First-principles data

Task: estimate the ωB97M-V/C-PCM//B3LYP-D4 result for the aqueous reaction C2H12O4Si4 (SMILES C[Si]1(C)O[SiH2]O[SiH2]O[SiH2]O1) + HF → SiF(CH3)2(OSiH2OSiH2OSiH2OH) (undissociated molecules at 1 mol/L in pure water, no explicit solvent) (remark: checked against only a few measurements).
Answer: Gibbs energy of reaction at 25 °C -3.7 kJ/mol

Q: What does r2SCAN give for Sb-substituted wurtzite GaN (16.7% cation-site substitution) (zero stress, single Ga40Sb8N48 SQS, lowest-energy unconstrained switching path found, 48 f.u. reversed) (remark: not checked against measurements; may not be the barrier out of the starting state; the saddle is unconfirmed)?
A: The switching barrier is 55.0 meV per formula unit.

Task: estimate the r²SCAN+rVV10 result for Lu-substituted wurtzite GaN (33.3% cation-site substitution) ((0001) film, εxx = εyy = 0%, single SQS cell (Ga32Lu16N48)).
Answer: mean internal parameter u 0.3874

Task: estimate the DD-PBE0 on HSE06 geometries result for Nb on Zr's site next to interstitial F in monoclinic ZrO2 (P21/c) (charge +1, spin 1/2, about C1 symmetry, nucleus: Zr with 7 O at 2.07 to 2.26 Å, 2.2 Å from the atom with the most spin) (remark: a lower, rearranged state exists).
Answer: quadrupole coupling eQVzz/h of ⁹¹Zr -34.9 MHz and net spin on the atom (in its Voronoi cell) -0.016 electrons

Q: What does r2SCAN give for He interstitial migration in rhombohedral LaAlO3 (path: the lowest for long-range travel, charge 0) (remark: not checked against measurements)?
A: The migration barrier is 0.93 eV.

Q: What does PBEsol on r²SCAN+rVV10 geometries give for a substrate-free TiO2 film (tetragonal rutile, P42/mnm) with (110) orientation and 6 layers of cations (2×1, bare, 2 Al for Ti and 1 O vacancy per cell (38 Å²), dopants in the cation layer just beneath the outermost one) (remark: the same calculation in r2SCAN+rVV10 missed its lab check)?
A: The segregation energy from the film's middle (negative if favorable) is 0.034 eV per Al.

Q: What does PBEsol give for Sb diffusion along the coincidence interface of Rh(111) with Al-terminated α-Al2O3(0001) (near-coincidence 3:1 cell, rotated through 30°, Al2O3 layer under -2.2% and -2.2% in-plane strain) (remark: the same calculation in r2SCAN missed its lab check; an idealized interface; the cell's two interfaces act on each other across the thin layer)?
A: The migration barrier of the pair of substitutional Sb and a vacancy on Rh sites (along [-101]) is 2.11 eV and the migration barrier of the pair of substitutional Sb and a vacancy on Rh sites (along [1-21]) is 2.11 eV.

Task: estimate the RPBE at r²SCAN's lattice result for Sc on Si's site next to Si on C's site in 4H-SiC (P63mc) (4H polytype, charge +4, Cs symmetry) (remark: further local modes may be missing).
Answer: mean distance from Si to 3 C neighbours (for the defect's Si) 1.858 Å

Task: estimate the transition-state theory with Eckart tunneling on ωB97M-V//ωB97X-D3(BJ) result for the gas-phase reaction CoCp(CO)2 + Si(OCH3)(OSiH3)3 → Co(CH3O)(CO)2 + Si(OSiH3)3(cyclo[CHCHCHCHCH]) (second reactant: a molecular model of a methoxy group; surface modeled: silica) (remark: not checked against measurements; a lower saddle may exist; needs a change of spin, so may be far slower; another path, which needs no crossing of spins, may set the rate).
Answer: log10 of the reaction probability per collision (100 °C, triplet path, high-pressure limit) -29.2, log10 of the reaction probability per collision (200 °C, triplet path, high-pressure limit) -23.5, log10 of the reaction probability per collision (300 °C, triplet path, high-pressure limit) -20.6 and log10 of the reaction probability per collision (400 °C, triplet path, high-pressure limit) -18.6

Task: estimate the rev-vdW-DF2 result for Al(C2H5)2* → Al(C2H5)* + C2H5* on Al-terminated Ni2Al3(10-11) (remark: this method missed its lab check; the saddle has no imaginary mode on a rigid slab).
Answer: activation barrier from the adsorbed reactant 0.02 eV

Task: estimate the ωB97X-D3(BJ) result for gaseous CrO2(OEt)2⁻ (doublet, anion of: diethoxodioxochromium).
Answer: lowest Hirshfeld spin population on one ethoxo ligand 0.04 and highest Hirshfeld spin population on one ethoxo ligand 0.05

Task: estimate the rev-vdW-DF2 result for an ordered monolayer of the carboxylic acid C12H25NO2 (R-COOH → RCOO* + H*, R = 11-aminoundecyl, H* on a surface anion) on bare anatase TiO2(101) (remark: this kind of calculation missed its lab check).
Answer: packing density with the lowest energy per molecule (out of 2.58, 3.45 and 5.17) 3.45 molecules/nm²

Q: What does HSE06 give for a Ga-vacancy complex (Ga_Ge–Va_Ge) in Ge-I (minimum-energy configuration at every charge state)?
A: The relaxation volume (charge -2, Fermi level at the valence band top) is -12.7 Å³, the relaxation volume (charge -2, Fermi level at the conduction band bottom) is -28.9 Å³, the slope of the formation energy with tensile biaxial strain in the (001) plane (charge -2, Fermi level at the valence band top, minimum over orientations) is 51 meV/%, the slope of the formation energy with tensile biaxial strain in the (001) plane (charge -2, Fermi level at the valence band top, maximum over orientations) is 123 meV/%, the slope of the formation energy with tensile strain under uniaxial stress along [110] (charge -2, Fermi level at the valence band top, minimum over orientations) is -11 meV/% and the slope of the formation energy with tensile strain under uniaxial stress along [110] (charge -2, Fermi level at the valence band top, maximum over orientations) is 62 meV/%.

Q: What does ωB97M-V/SMD//B3LYP-D4 give for the wet-etch reaction in which aqueous OH⁻ breaks the Ge-Ge bond of germanium modeled as a GeH2(GeH3)-GeH3 cluster (reactants plus 4 explicit H2O, etchant conc. 1 M, direct non-adduct route) (remark: this method missed its lab check; the change with temperature is unreliable; ωB97M-V's barriers for Ge and SiGe are far above those from measured etch rates)?
A: The Gibbs energy barrier at 80 °C (largest rise from the reactants or any minimum reached first) is 118.7 kJ/mol and the log10 of the Eyring rate per bond in s⁻¹ (80 °C, 1 mol/L of etchant) is -4.7.

Q: What does r²SCAN+rVV10 give for the etch step *GaF2 + F2(g) → *GaF2-F + F (on 1 P), where F is shared with Ga (F2 splitting its F-F bond; once the site has reacted with 2 F2) on GaP(110) (clean surface) (cell area 1.25 nm²) (remark: its k-points omit Γ, so the gap may be too wide)?
A: The calculated gap of the thin slab with its surface states (before the step) is 1.88 eV.

Task: estimate the HSE06 ΔSCF on r²SCAN+rVV10 geometries result for a surface Al atom (bonded to 3 N, and to Cl of the adsorbate; 0.1 Å below the adsorbate-free surface's top heavy atom) beside reacted SiHCl3 (split into Cl2HSi (on Al and N) and Cl (on Al)) on bare, unpassivated (10-10) AlN (surface concentration Γ = 1.08 nm⁻²) (remark: its lab check passed, but had no case like this; other products may be lower).
Answer: core-level Al 2p3/2 binding-energy shift (relative to the substrate's own line) 0.51 eV

Q: What does r2SCAN give for the F–Zn complex (F_O–Zn_Ga) in beta-Ga2O3 (C2/m) (minimum-energy configuration at every charge state) (remark: not checked against measurements)?
A: The lowest principal value of the elastic dipole (positive if it expands the crystal) (charge 0) is 2.3 eV, the middle principal value of the elastic dipole (positive if it expands the crystal) (charge 0) is 3.4 eV and the highest principal value of the elastic dipole (positive if it expands the crystal) (charge 0) is 4.1 eV.

Task: estimate the HSE06 ΔSCF on r²SCAN+rVV10 geometries result for a Cl atom (bonded to Si; Cl-Si 2.16 Å) of intact adsorbed Si2Cl6 on bare monoclinic HfO2(001) (coverage 0.95 per nm²) (remark: not checked against measurements; the surface is metastable, as it has a lower form; at best metastable, as a reacted form is lower).
Answer: core-level Cl 2p3/2 binding-energy shift (relative to Cl bonded to Si in gaseous Si2Cl6) -2.99 eV

Task: estimate the RPBE result for Zr diffusion in bulk Mo (remark: the same calculation in r2SCAN missed its lab check).
Answer: activation energy including any defect formation 3.90 eV

Task: estimate the optB88-vdW//rev-vdW-DF2 result for HCOOH* → HCO* + OH* on CO/Ru(10-15) (CO precoverage = 8.9 nm⁻²) (supercell area of 1.35 nm²) (remark: not checked against measurements; the layer rearranges into a higher form than its reference, and a lower one may exist; the search may have missed a lower arrangement of the layer).
Answer: reaction energy (each species adsorbed separately) -0.14 eV

Q: What does r²SCAN molecular dynamics give for a PKA on the O sublattice of InGaZnO4 (layered, ordered Ga/Zn sites, lattice constants b < a < c, 2 Ga + 2 Zn neighbours, 182 atoms, T = 0 K, PKA direction [0.39 -1 -0.17], 62° from the nearest bond direction, impact parameter 0.5 Å on the O atom 4.2 Å along the path, single run with E_PKA = 14.3 eV)?
A: The number of vacant Ga sites left is 0.00, the number of vacant In sites left is 0.00, the number of vacant O sites left is 1, the number of vacant Zn sites left is 0.00, the number of atoms left out of place (interstitial, shifted or on another element's site) is 2 and the number of atoms that took a like atom's site is 0.00.

Q: What does HSE06 give for the Be–vacancy complex (Be_Ga–Va_Ga) in wurtzite GaN (charge -1, spin 3/2, about C1 symmetry, nucleus: N with 1 Be at 1.76 Å and 2 Ga at 1.93 Å, with the most spin)?
A: The principal ¹⁴N hyperfine value (smallest in size) is -2.57 MHz, the principal ¹⁴N hyperfine value (middle in size) is -2.79 MHz, the principal ¹⁴N hyperfine value (largest in size) is 36.3 MHz and the core-polarization part of the isotropic ¹⁴N hyperfine coupling is -13.3 MHz.

Task: estimate the ωB97M-V//ωB97X-D3(BJ) result for the intermediate complex on the reactant side of the transition state for the gas-phase insertion SiH(CH3)3 + GeH2 → CH3Si(CH3)2GeH3 (singlet state) (remark: not checked against measurements).
Answer: enthalpy at 298 K relative to the separated reactants -51.5 kJ/mol

Q: What does RPBE give for diffusion of the pair of substitutional S and a vacancy on Al sites along the (112)[1-10] symmetric tilt grain boundary in θ-CuAl2 (remark: not checked against measurements; the defect's lowest form includes an antisite, and might come apart)?
A: The segregation energy from the same defect in bulk CuAl2 (negative if bound) is -0.99 eV.

Task: estimate the r²SCAN on r²SCAN+rVV10 geometries result for the reaction Si-C + H2S → Si-SH + H-C of one molecule with one Si-C bond in hydrogenated amorphous SiC with 42 atomic percent hydrogen (simulated as Si40C44H60) (at a representative 1.86 Å Si–C bond, with the attacked Si coordinated by 1 H and 3 C, and the leaving C by 4 Si at 95°, 104° and 109° to that bond) (remark: barely checked against measurements; the glass is a bond-switching model; probably about 0.2 eV too low, to judge by coupled cluster on molecules).
Answer: transition-state energy (relative to the free gas and the empty glass) 3.62 eV and activation barrier (from the molecule's lowest state beside the bond) 2.79 eV

Task: estimate the r2SCAN result for the Mo(110)/BCC Ta(110) coincidence interface doped with Ar (area per solute 0.63 nm², surface cell ratio 9:8, relative rotation 19.5°, residual Ta strain 1.1% / 1.1%) (remark: this method missed its lab check; an idealized interface, with no sites tried inside the Ta; an atom of the conductor has entered the other material).
Answer: Rice-Wang change in the work of separation per solute atom (negative if embrittling) (solute on the Ta fracture surface) -8.28 eV and change in the work of separation per area (solute on the Ta fracture surface) -2.10 J/m²

Task: estimate the HSE06 on r²SCAN geometries result for a Ga atom (bonded to 4 O; 3.77 Å from the defect) at an O vacancy holding one H (charge +1; as H on metal; the missing O was bonded to 4 In; nearest metals In at 2.0 Å, In at 2.2 Å, In at 2.4 Å, In at 2.6 Å and In at 3.3 Å) in a-In-Ga-O (cation ratio In:Ga = 3:1) (remark: such values missed their lab check; a learned potential made the glass).
Answer: quadrupole coupling C_Q of ⁷¹Ga -28.3 MHz

Task: estimate the r²SCAN+rVV10 result for the reaction Si-O + H2 → Si-H + H-O of one molecule with one Si-O bond in densified SiO2 glass (at the saddle point for breaking a typical 1.63 Å bond between the Si under attack (4 O neighbors) and the leaving O (2 Si neighbors, bond angle 131°)) (remark: the glass is a bond-switching model; a higher saddle may lie on the way).
Answer: imaginary wavenumber with the rest of the glass held still 1049 cm-1, distance from the attacked Si to the leaving O 1.80 Å, distance from the attacked Si to the molecule's attacking H 1.63 Å, distance from the molecule's attacking H to the transferred H 1.19 Å and distance from the leaving O to the transferred H 1.10 Å

Q: What does r²SCAN+rVV10 give for the etch reaction PdCl2(s) + 2 Hhfac(g) → Pd(hfac)2(g) + 2 HCl(g) of PdCl2 bulk phase (Pnnm)?
A: The overall reaction energy per atom removed is 1.34 eV.

Task: estimate the PBEsol ΔSCF on HSE06 geometries result for an Al atom (bonded to 4 O at 1.79 to 1.91 Å and 1 Cl at 2.32 Å; bonded to the added Cl; 2.1 Å into the amorphous Al2O3 from the interface) at an As dangling bond (backed by two Ga) with added Cl (charge 0; 0.5 Å into the GaAs from the interface) in a stack of Al2O3 on As-terminated GaAs(001) (remark: atoms' shifts narrowly missed their lab check; one small model of the interface; the passivant doesn't stay bonded at the defect; the defect has rebonded away from its first site; the frozen core made Al's shifts 12% off in test molecules).
Answer: core-level Al 2p binding-energy shift (relative to the same atom without the defect) -0.21 eV, initial-state part of the Al 2p shift (relative to the same atom without the defect) -0.11 eV and final-state (screening) part of the Al 2p shift (relative to the same atom without the defect) -0.10 eV

Q: What does PBEsol on r²SCAN+rVV10 geometries give for (In, Sb) co-doped anatase TiO2 (1 In_Ti + 1 Sb_Ti in 16 f.u.) (most stable configuration found, fully relaxed cell, P1 symmetry, ideal anatase axes with a ≤ b) (remark: not checked against measurements)?
A: The mean Born effective charge of Ti along a is 6.32 e, the mean Born effective charge of Ti along b is 6.24 e, the mean Born effective charge of Ti along c is 5.55 e, the mean Born effective charge of Sb along a is 5.82 e, the mean Born effective charge of Sb along b is 5.97 e and the mean Born effective charge of Sb along c is 5.05 e.

Q: What does optB86b-vdW on r²SCAN geometries give for Zn diffusion via vacancies in MoP (P-6m2) (substitutional on the Mo site, paired with V_Mo) (remark: not checked against measurements; a structure wasn't relaxed in its final electronic state; a saddle isn't fully relaxed; activation energies built on it missed their lab check)?
A: The migration barrier (within the (001) plane) is 3.81 eV, the upper bound on the migration barrier (in all three dimensions) is 5.48 eV and the top of the highest hop in which the guest moves (above the lowest guest-vacancy pair) is 3.81 eV.